Relaxed structures from a DFT study of interstitial V at the Frank partial of interstitial type in Si (Fd-3m)

They can include metastable forms and reference structures, such as a clean host or a free molecule. Learned potentials proposed many of the starting structures, and made any amorphous part.

The defect in the dipole's cell (Si624V, charge -3, net moment 2 μB), relaxed in r2SCAN:
625
Lattice="20.0514 -20.3168 -0.0005 20.2121 20.3168 -0.0013 0 0 15.3992" pbc="T T T"
Si 25.341 -12.402 0.012
Si 25.365 -10.061 0.043
Si 18.635 -9.756 0.016
Si 14.097 -9.147 0.005
Si 20.889 -9.006 0.03
Si 14.134 -6.756 0.039
Si 23.304 5.941 0.032
Si 18.809 9.018 0.028
Si 21.056 9.776 0.006
Si 14.331 10.034 0.048
Si 14.352 12.375 0.019
Si 27.65 -9.541 0.082
Si 27.666 -7.166 0.09
Si 20.934 -6.651 0.062
Si 29.956 -6.687 0.073
Si 23.218 -5.955 0.076
Si 16.367 -5.892 0.058
Si 29.963 -4.347 0.136
Si 23.29 -3.57 0.105
Si 16.39 -3.514 0.104
Si 11.813 -2.802 0.113
Si 25.592 -2.841 0.127
Si 18.664 -2.738 0.105
Si 20.919 0.385 0.123
Si 21.003 2.757 0.089
Si 27.75 3.076 0.083
Si 16.448 3.599 0.118
Si 23.263 3.563 0.068
Si 16.497 5.973 0.083
Si 9.772 6.551 0.118
Si 18.774 6.668 0.059
Si 12.043 7.118 0.102
Si 12.048 9.492 0.083
Si 18.672 -0.366 0.15
Si 25.427 -0.397 0.186
Si 14.164 2.887 0.151
Si 9.749 4.157 0.167
Si 14.179 0.472 0.265
Si 11.921 -0.294 0.418
Si 27.452 0.762 0.673
Si 8.303 -1.337 1.478
Si 6.016 -1.137 1.606
Si 33.704 -1.158 1.742
V 29.186 -0.611 1.683
Si 5.945 1.123 1.661
Si 33.515 1.098 1.707
Si 31.18 1.237 1.663
Si 22.09 18.35 1.745
Si 19.72 -19.148 1.775
Si 6.411 -4.766 1.843
Si 8.527 -3.632 1.842
Si 35.829 -1.956 1.788
Si 3.834 1.953 1.752
Si 37.779 1.974 1.769
Si 22.145 16.009 1.842
Si 19.942 19.157 1.773
Si 24.101 -16.063 1.874
Si 17.529 -15.998 1.857
Si 19.727 -15.203 1.867
Si 26.43 -13.258 1.936
Si 19.732 -12.87 1.903
Si 15.221 -12.234 1.897
Si 21.97 -12.141 1.918
Si 15.249 -9.869 1.927
Si 10.8 -9.545 1.893
Si 17.483 -9.017 1.943
Si 10.874 -7.178 1.887
Si 33.348 -4.772 1.915
Si 35.634 -4.263 1.883
Si 31.112 3.597 1.859
Si 6.347 4.736 1.896
Si 33.244 4.757 1.856
Si 26.638 6.239 1.926
Si 33.244 7.097 1.878
Si 28.811 7.265 1.886
Si 22.204 9.044 1.935
Si 28.892 9.622 1.888
Si 24.431 9.908 1.917
Si 17.721 12.147 1.919
Si 24.451 12.261 1.886
Si 19.955 12.883 1.897
Si 13.267 13.222 1.947
Si 26.642 13.224 1.866
Si 19.951 15.215 1.863
Si 28.74 -10.455 2.012
Si 22.008 -9.803 1.951
Si 24.287 -9.173 1.968
Si 31.019 -7.555 2.017
Si 24.339 -6.805 1.991
Si 17.518 -6.654 1.978
Si 26.622 -6.171 2.006
Si 12.982 -6.008 1.968
Si 19.783 -5.881 1.989
Si 26.757 -3.753 2.015
Si 12.984 -3.581 2.029
Si 19.828 -3.519 2.024
Si 29.072 -3.141 1.992
Si 22.115 -2.781 2.027
Si 15.239 -2.729 2.038
Si 22.022 -0.405 2.048
Si 17.59 2.798 2.046
Si 24.405 2.802 1.996
Si 19.871 3.534 2.022
Si 26.58 3.887 1.956
Si 19.914 5.897 1.987
Si 13.11 6.19 2.032
Si 22.17 6.684 1.967
Si 15.39 6.814 2.006
Si 8.686 7.485 2.028
Si 15.42 9.175 1.976
Si 17.694 9.811 1.952
Si 10.966 10.399 2.014
Si 17.567 0.424 2.102
Si 24.227 0.396 2.051
Si 10.786 3.15 2.127
Si 13.068 3.788 2.068
Si 15.308 -0.338 2.164
Si 10.877 0.716 2.421
Si 27.429 0.848 3.155
Si 8.825 -0.065 3.34
Si 5.037 -1.929 3.553
Si 7.144 1.594 3.581
Si 34.591 1.917 3.608
Si 20.739 -18.344 3.701
Si 32.59 -1.642 3.712
Si 2.882 -1.159 3.661
Si 36.846 -1.15 3.701
Si 30.94 0.028 3.674
Si 2.828 1.155 3.676
Si 36.762 1.165 3.679
Si 18.933 18.354 3.702
Si 20.807 -16 3.787
Si 23.027 -15.263 3.801
Si 16.424 -15.232 3.784
Si 16.397 -12.905 3.817
Si 23.062 -12.949 3.839
Si 18.616 -12.096 3.83
Si 11.944 -10.212 3.82
Si 7.599 -7.698 3.802
Si 9.724 -6.531 3.805
Si 5.203 -4.218 3.76
Si 9.751 -4.147 3.791
Si 32.266 -3.928 3.849
Si 27.779 3.112 3.813
Si 7.432 3.879 3.818
Si 29.933 4.227 3.786
Si 34.463 4.217 3.771
Si 29.966 6.598 3.802
Si 32.093 7.745 3.805
Si 27.747 10.261 3.822
Si 21.068 12.116 3.826
Si 16.629 12.946 3.842
Si 23.282 12.927 3.81
Si 23.243 15.247 3.772
Si 16.658 15.261 3.809
Si 18.871 16.009 3.785
Si 25.345 -12.394 3.861
Si 25.37 -10.05 3.89
Si 18.639 -9.751 3.864
Si 27.657 -9.523 3.929
Si 14.1 -9.145 3.855
Si 20.894 -9 3.878
Si 27.671 -7.139 3.929
Si 14.137 -6.754 3.889
Si 20.943 -6.643 3.908
Si 29.947 -6.597 3.949
Si 16.371 -5.89 3.907
Si 23.231 -5.946 3.915
Si 29.952 -4.217 3.945
Si 23.316 -3.558 3.938
Si 25.63 -2.822 3.922
Si 25.486 -0.37 3.896
Si 23.284 3.557 3.935
Si 23.315 5.935 3.9
Si 16.498 5.973 3.934
Si 18.776 6.668 3.912
Si 25.528 6.85 3.899
Si 18.809 9.019 3.879
Si 25.577 9.222 3.862
Si 12.047 9.493 3.937
Si 21.057 9.775 3.86
Si 14.331 10.034 3.9
Si 14.353 12.374 3.871
Si 16.397 -3.512 3.953
Si 11.812 -2.802 3.965
Si 18.674 -2.735 3.954
Si 18.706 -0.364 4.022
Si 20.971 0.382 4.007
Si 21.021 2.755 3.95
Si 14.165 2.887 4.002
Si 16.45 3.6 3.971
Si 9.748 4.157 4.017
Si 9.771 6.551 3.968
Si 12.042 7.119 3.954
Si 28.789 -0.774 4.119
Si 14.178 0.472 4.117
Si 11.919 -0.294 4.27
Si 8.3 -1.336 5.327
Si 6.013 -1.136 5.455
Si 5.939 1.124 5.511
Si 31.467 1.385 5.518
Si 19.718 -19.144 5.622
Si 35.897 -1.966 5.646
Si 33.8 -1.134 5.609
Si 33.734 1.133 5.576
Si 3.828 1.955 5.602
Si 37.777 1.977 5.616
Si 22.086 18.355 5.596
Si 19.937 19.161 5.625
Si 24.1 -16.062 5.723
Si 17.525 -15.995 5.706
Si 19.724 -15.204 5.716
Si 13.047 -13.195 5.73
Si 15.233 -12.221 5.747
Si 10.799 -9.56 5.747
Si 10.875 -7.188 5.739
Si 6.409 -4.764 5.695
Si 35.645 -4.265 5.738
Si 8.526 -3.631 5.694
Si 31.145 3.68 5.705
Si 6.346 4.738 5.745
Si 33.271 4.793 5.705
Si 28.817 7.222 5.746
Si 28.893 9.592 5.746
Si 24.449 12.266 5.745
Si 19.953 12.885 5.747
Si 26.641 13.226 5.722
Si 19.951 15.216 5.712
Si 22.143 16.014 5.69
Si 26.431 -13.254 5.785
Si 19.73 -12.871 5.751
Si 21.969 -12.144 5.766
Si 15.255 -9.86 5.777
Si 22.004 -9.807 5.8
Si 24.282 -9.182 5.817
Si 17.489 -9.01 5.792
Si 24.32 -6.816 5.841
Si 17.526 -6.646 5.826
Si 12.982 -6.012 5.819
Si 19.793 -5.875 5.836
Si 33.354 -4.768 5.769
Si 19.917 5.895 5.84
Si 26.701 6.065 5.807
Si 22.174 6.679 5.825
Si 22.204 9.042 5.79
Si 15.419 9.174 5.825
Si 17.693 9.812 5.801
Si 24.428 9.913 5.784
Si 17.721 12.147 5.768
Si 13.271 13.226 5.799
Si 28.74 -10.447 5.859
Si 31.019 -7.531 5.867
Si 26.602 -6.196 5.856
Si 26.655 -3.781 5.883
Si 12.985 -3.583 5.879
Si 19.844 -3.51 5.868
Si 22.143 -2.781 5.868
Si 15.241 -2.73 5.886
Si 22.181 -0.404 5.905
Si 24.465 0.378 5.915
Si 17.595 2.796 5.897
Si 24.458 2.77 5.855
Si 19.879 3.531 5.875
Si 26.698 3.638 5.85
Si 13.066 3.786 5.917
Si 13.109 6.187 5.88
Si 15.389 6.814 5.856
Si 8.686 7.49 5.876
Si 10.964 10.414 5.862
Si 28.973 -3.328 6.015
Si 15.31 -0.339 6.014
Si 17.571 0.422 5.953
Si 10.784 3.149 5.976
Si 10.873 0.716 6.271
Si 28.988 -0.974 6.462
Si 8.821 -0.063 7.189
Si 30.94 0.024 7.335
Si 5.035 -1.925 7.402
Si 7.139 1.595 7.431
Si 32.61 -1.625 7.525
Si 2.881 -1.155 7.511
Si 2.82 1.157 7.528
Si 34.674 1.942 7.512
Si 20.729 -18.344 7.557
Si 20.804 -16 7.637
Si 16.43 -15.223 7.638
Si 5.201 -4.214 7.609
Si 9.752 -4.15 7.64
Si 36.864 -1.148 7.574
Si 36.82 1.167 7.561
Si 34.471 4.235 7.632
Si 27.813 12.61 7.649
Si 23.24 15.255 7.622
Si 18.876 16.009 7.636
Si 18.947 18.353 7.566
Si 23.025 -15.265 7.651
Si 23.06 -12.951 7.689
Si 16.4 -12.899 7.67
Si 25.343 -12.396 7.711
Si 18.618 -12.097 7.681
Si 11.944 -10.225 7.674
Si 25.367 -10.053 7.742
Si 18.636 -9.754 7.715
Si 14.098 -9.149 7.706
Si 20.889 -9.009 7.729
Si 14.138 -6.757 7.739
Si 9.724 -6.535 7.654
Si 32.274 -3.913 7.694
Si 7.43 3.879 7.666
Si 29.932 4.165 7.659
Si 23.329 5.912 7.747
Si 29.963 6.554 7.665
Si 25.558 6.79 7.735
Si 32.088 7.727 7.659
Si 18.807 9.019 7.728
Si 25.592 9.183 7.701
Si 21.053 9.778 7.708
Si 14.33 10.033 7.749
Si 27.749 10.248 7.672
Si 21.067 12.118 7.675
Si 14.354 12.374 7.722
Si 16.631 12.945 7.693
Si 23.277 12.937 7.659
Si 16.665 15.258 7.661
Si 27.654 -9.528 7.78
Si 27.665 -7.145 7.788
Si 20.929 -6.657 7.76
Si 29.953 -6.644 7.836
Si 23.211 -5.972 7.772
Si 16.373 -5.89 7.756
Si 23.264 -3.595 7.803
Si 16.401 -3.511 7.8
Si 25.555 -2.895 7.823
Si 11.812 -2.804 7.814
Si 18.682 -2.736 7.799
Si 21.021 0.374 7.833
Si 21.04 2.747 7.796
Si 27.885 2.8 7.774
Si 14.164 2.884 7.849
Si 23.312 3.532 7.785
Si 16.448 3.598 7.817
Si 16.497 5.971 7.781
Si 9.77 6.551 7.816
Si 18.773 6.668 7.759
Si 12.04 7.117 7.799
Si 12.047 9.491 7.78
Si 29.975 -4.275 7.914
Si 25.543 -0.471 7.902
Si 18.737 -0.366 7.854
Si 9.746 4.157 7.865
Si 14.176 0.47 7.963
Si 11.917 -0.296 8.117
Si 27.806 0.261 8.123
Si 8.298 -1.337 9.176
Si 6.011 -1.135 9.305
Si 31.387 1.315 9.312
Si 5.935 1.125 9.362
Si 33.673 1.128 9.398
Si 19.73 -19.144 9.493
Si 6.409 -4.764 9.542
Si 8.526 -3.631 9.541
Si 35.869 -1.964 9.498
Si 33.764 -1.134 9.461
Si 3.822 1.953 9.455
Si 37.793 1.98 9.501
Si 22.143 16.019 9.541
Si 22.094 18.359 9.452
Si 19.949 19.162 9.486
Si 24.098 -16.064 9.574
Si 17.527 -15.992 9.561
Si 19.726 -15.204 9.569
Si 26.428 -13.258 9.635
Si 13.043 -13.208 9.584
Si 19.73 -12.871 9.603
Si 15.228 -12.227 9.599
Si 21.969 -12.146 9.618
Si 15.251 -9.866 9.629
Si 10.797 -9.564 9.597
Si 17.484 -9.016 9.643
Si 10.877 -7.192 9.587
Si 33.357 -4.765 9.614
Si 35.647 -4.267 9.586
Si 31.149 3.628 9.567
Si 6.345 4.736 9.595
Si 33.264 4.777 9.568
Si 28.816 7.205 9.6
Si 22.204 9.039 9.631
Si 28.896 9.579 9.594
Si 17.692 9.811 9.649
Si 24.429 9.907 9.609
Si 17.723 12.146 9.618
Si 24.45 12.262 9.581
Si 19.953 12.886 9.596
Si 13.27 13.225 9.647
Si 26.64 13.226 9.566
Si 19.954 15.217 9.563
Si 28.739 -10.456 9.71
Si 22.001 -9.811 9.652
Si 24.28 -9.187 9.67
Si 31.028 -7.574 9.731
Si 24.313 -6.823 9.698
Si 17.518 -6.652 9.678
Si 26.598 -6.213 9.72
Si 12.983 -6.013 9.667
Si 19.783 -5.884 9.69
Si 12.987 -3.584 9.726
Si 19.825 -3.519 9.724
Si 22.115 -2.795 9.734
Si 15.243 -2.73 9.733
Si 24.461 2.736 9.715
Si 17.595 2.795 9.74
Si 19.877 3.529 9.713
Si 26.722 3.569 9.715
Si 19.916 5.893 9.682
Si 26.714 6.019 9.657
Si 13.109 6.183 9.725
Si 22.174 6.676 9.661
Si 15.388 6.812 9.702
Si 8.684 7.484 9.726
Si 15.42 9.171 9.672
Si 10.969 10.383 9.715
Si 26.637 -3.804 9.754
Si 28.923 -3.193 9.842
Si 22.138 -0.417 9.777
Si 24.407 0.34 9.815
Si 17.579 0.42 9.784
Si 10.783 3.149 9.824
Si 13.065 3.784 9.762
Si 15.315 -0.34 9.853
Si 10.872 0.716 10.117
Si 28.791 -0.75 10.243
Si 8.822 -0.064 11.037
Si 30.833 0.03 11.17
Si 5.039 -1.925 11.255
Si 7.141 1.594 11.278
Si 20.737 -18.344 11.422
Si 32.529 -1.621 11.354
Si 2.885 -1.157 11.368
Si 36.852 -1.15 11.418
Si 2.827 1.155 11.388
Si 36.762 1.165 11.411
Si 34.593 1.92 11.362
Si 18.938 18.353 11.414
Si 20.806 -16.001 11.49
Si 23.026 -15.266 11.503
Si 16.424 -15.232 11.492
Si 23.06 -12.952 11.54
Si 16.394 -12.907 11.522
Si 18.613 -12.102 11.532
Si 11.943 -10.227 11.523
Si 7.601 -7.704 11.494
Si 9.724 -6.533 11.5
Si 5.202 -4.214 11.457
Si 9.753 -4.149 11.486
Si 32.265 -3.918 11.531
Si 7.43 3.878 11.516
Si 29.92 4.142 11.514
Si 34.464 4.22 11.489
Si 29.966 6.538 11.516
Si 25.541 6.812 11.549
Si 32.085 7.724 11.51
Si 25.585 9.198 11.528
Si 27.746 10.252 11.512
Si 21.066 12.118 11.522
Si 16.634 12.942 11.542
Si 23.276 12.937 11.497
Si 16.667 15.257 11.51
Si 23.24 15.255 11.467
Si 18.876 16.009 11.486
Si 25.342 -12.399 11.562
Si 25.367 -10.057 11.593
Si 18.631 -9.759 11.566
Si 27.655 -9.537 11.632
Si 14.096 -9.151 11.556
Si 20.884 -9.014 11.58
Si 27.663 -7.159 11.643
Si 14.136 -6.759 11.589
Si 20.922 -6.663 11.613
Si 29.941 -6.626 11.644
Si 23.203 -5.98 11.628
Si 16.369 -5.892 11.607
Si 21.02 2.749 11.639
Si 23.288 3.539 11.619
Si 23.318 5.919 11.586
Si 16.495 5.972 11.629
Si 18.771 6.668 11.603
Si 12.044 7.103 11.649
Si 18.806 9.019 11.575
Si 12.053 9.469 11.63
Si 21.052 9.778 11.551
Si 14.333 10.028 11.596
Si 14.359 12.368 11.566
Si 29.959 -4.244 11.707
Si 23.252 -3.604 11.662
Si 16.393 -3.514 11.652
Si 25.541 -2.906 11.695
Si 11.813 -2.803 11.66
Si 18.669 -2.739 11.653
Si 18.703 -0.368 11.703
Si 20.969 0.376 11.682
Si 27.861 2.782 11.689
Si 14.163 2.886 11.696
Si 16.447 3.599 11.662
Si 9.746 4.155 11.715
Si 9.771 6.548 11.666
Si 25.495 -0.483 11.798
Si 14.176 0.471 11.805
Si 11.919 -0.295 11.961
Si 27.742 0.221 12.166
Si 8.305 -1.335 13.025
Si 6.018 -1.136 13.156
Si 5.947 1.124 13.214
Si 31.267 1.28 13.204
Si 19.706 -19.147 13.341
Si 35.839 -1.959 13.332
Si 33.72 -1.149 13.286
Si 33.576 1.114 13.257
Si 3.837 1.954 13.306
Si 37.759 1.972 13.347
Si 22.088 18.353 13.303
Si 19.94 19.159 13.335
Si 24.1 -16.063 13.424
Si 17.525 -15.999 13.411
Si 19.724 -15.207 13.419
Si 13.038 -13.213 13.434
Si 15.224 -12.23 13.449
Si 10.797 -9.557 13.442
Si 10.874 -7.187 13.434
Si 6.411 -4.763 13.389
Si 35.642 -4.266 13.428
Si 8.528 -3.63 13.389
Si 31.13 3.616 13.429
Si 6.347 4.735 13.446
Si 33.252 4.769 13.42
Si 28.813 7.222 13.436
Si 28.893 9.592 13.436
Si 24.42 9.924 13.441
Si 24.446 12.273 13.42
Si 19.955 12.883 13.447
Si 26.64 13.229 13.41
Si 19.952 15.215 13.414
Si 22.144 16.011 13.392
Si 26.43 -13.259 13.486
Si 19.727 -12.874 13.454
Si 21.966 -12.149 13.468
Si 15.25 -9.868 13.478
Si 21.999 -9.813 13.502
Si 24.278 -9.189 13.521
Si 17.483 -9.017 13.494
Si 31.027 -7.578 13.543
Si 24.315 -6.826 13.549
Si 17.517 -6.654 13.529
Si 12.981 -6.012 13.516
Si 19.781 -5.883 13.542
Si 33.357 -4.777 13.451
Si 26.64 3.696 13.511
Si 19.909 5.897 13.529
Si 26.678 6.102 13.479
Si 22.164 6.684 13.503
Si 22.2 9.046 13.476
Si 15.421 9.173 13.524
Si 17.694 9.81 13.501
Si 10.97 10.381 13.546
Si 17.723 12.145 13.47
Si 13.271 13.216 13.485
Si 28.74 -10.459 13.561
Si 26.599 -6.216 13.57
Si 26.665 -3.808 13.603
Si 12.983 -3.583 13.576
Si 19.821 -3.52 13.577
Si 22.108 -2.789 13.589
Si 15.237 -2.73 13.584
Si 22.076 -0.411 13.619
Si 17.552 0.423 13.632
Si 24.313 0.372 13.642
Si 17.585 2.797 13.588
Si 24.417 2.768 13.554
Si 19.865 3.535 13.559
Si 13.068 3.784 13.616
Si 13.111 6.184 13.581
Si 15.39 6.812 13.554
Si 8.685 7.482 13.577
Si 28.974 -3.258 13.67
Si 15.298 -0.339 13.703
Si 10.785 3.149 13.675
Si 10.879 0.715 13.968
Si 28.712 -0.951 14.363
Si 8.829 -0.066 14.889
Si 30.808 -0.119 15.036
Si 5.042 -1.929 15.103
Si 7.149 1.594 15.131
Si 32.543 -1.686 15.203
Si 2.888 -1.159 15.213
Si 2.83 1.154 15.229
Si 34.543 1.904 15.21
Si 20.741 -18.346 15.256
Si 20.807 -16.003 15.338
Si 16.422 -15.237 15.339
Si 7.599 -7.695 15.341
Si 9.724 -6.528 15.348
Si 5.204 -4.218 15.308
Si 9.752 -4.145 15.337
Si 36.825 -1.154 15.261
Si 36.726 1.161 15.26
Si 34.462 4.209 15.333
Si 23.244 15.247 15.32
Si 18.87 16.008 15.335
Si 18.918 18.353 15.26
Si 23.026 -15.266 15.352
Si 23.059 -12.954 15.39
Si 16.393 -12.909 15.37
Si 18.613 -12.101 15.382
Si 11.943 -10.215 15.37
Si 32.258 -3.973 15.372
Si 7.434 3.879 15.367
Si 29.913 4.206 15.357
Si 29.964 6.584 15.363
Si 25.509 6.878 15.379
Si 32.088 7.741 15.357
Si 25.569 9.242 15.367
Si 27.745 10.265 15.356
Si 21.069 12.116 15.373
Si 16.628 12.946 15.392
Si 23.283 12.926 15.354
Si 16.658 15.261 15.36
